Task: estimate the DFT-r2SCAN result for the (10-11) surface of FeIr2B (P63/mmc).
Answer: work function 5.13 eV

Task: estimate the r2SCAN+rVV10 result for Ag2 Ba2 Bi2 Mg2 Pb1 Te6 (R-3m).
Answer: formation energy -0.86 eV/atom

Task: estimate the r2SCAN+rVV10 result for Mg1 O5 Sb1 Sc1 (P21/c).
Answer: volume 10.9 Å³/atom

Task: estimate the r2SCAN+rVV10 result for Fe2 S5 Sb1 Sc1 (P21/m).
Answer: volume 20.4 Å³/atom

Task: estimate the r2SCAN+rVV10 result for Bi2 Cu1 In1 O6 (P1).
Answer: formation energy -1.26 eV/atom

Q: What does r2SCAN+U give for Ni1 O5 Sc2 (C2/m)?
A: The density is 4.47 g/cm³ and the energy above competing phases is 42 meV/atom.

Task: estimate the DFT-r2SCAN result for B1 Li1 Si2 (P42/nmc).
Answer: magnetic moment 0.00 μB/atom

Task: estimate the r2SCAN+rVV10 result for Al2 Ga4 S3 Te3 (Cmc21).
Answer: volume 26.2 Å³/atom

Q: What does DFT-r2SCAN give for MoFeC (Fdd2)?
A: The density is 7.96 g/cm³, the energy above competing phases is 190 meV/atom, the cohesive energy is 5.89 eV/atom and the states at Fermi level is 0.53 per eV per atom.

Q: What does DFT-r2SCAN give for Cu12ZrV4Se16 (I-43m)?
A: The shear modulus is 15 GPa and the Young's modulus is 39 GPa.

Q: What does r2SCAN+rVV10 give for Cu1 N1 O6 W1 (P-1)?
A: The volume is 12.0 Å³/atom.

Q: What does DFT-r2SCAN give for Fe1 Ge2 Pd1 (P21/m)?
A: The largest atomic moment is 1.94 μB, the magnetisation is 0.00 T, the size of the spin polarisation at Fermi level is 0.00 % and the lead of parallel spins over the best other order is -81.2 meV per magnetic atom.

Task: estimate the DFT-r2SCAN result for Ge1 Hf1 O6 Zn2 (R3).
Answer: magnetic moment 0.00 μB/atom

Q: What does DFT-r2SCAN give for K3Mg3Mn2Zn7SbP8 (Cm)?
A: The density is 3.64 g/cm³, the energy above competing phases is 34 meV/atom and the cohesive energy is 2.78 eV/atom.

Q: What does r2SCAN+U+rVV10 give for Co1 Ni1 O3 (R3c)?
A: The density is 6.31 g/cm³ and the states at Fermi level is 0.112 per eV per atom.

Task: estimate the DFT-r2SCAN result for CaCoCrVSe6 (Cm).
Answer: density 5.28 g/cm³, energy above competing phases 77 meV/atom, cohesive energy 3.97 eV/atom and states at Fermi level 0.25 per eV per atom